compound	symmetry	case	theory	remark	surface energy per unit area [J/m^2]
CsGeTe2	P21/c	(10-1) surface	r2SCAN+rVV10	perhaps lowered by a distortion	0.31
PbGe2O6	P321	(21-31) surface	r²SCAN	may be polar	1.34
Ni6PtO8	Fm-3m, cubic	(311)-oriented surface	r2SCAN+U	may be polar	1.85
HfCl	P4/nmm, tetragonal	(103)-oriented surface	r2SCAN+D4	perhaps lowered by a distortion	0.24
antifluorite Na2O	-	(110)-oriented surface	r²SCAN	-	0.60
PdPt4S5	Cccm, orthorhombic	(151)-oriented surface	r²SCAN	-	0.88
ordered Sn0.5Ge0.25Si0.25	I-42d, tetragonal	(100)-oriented surface	r²SCAN	-	0.88
Sc2B2Se	P-6m2, hexagonal	(10-12)-oriented surface	r²SCAN	-	1.26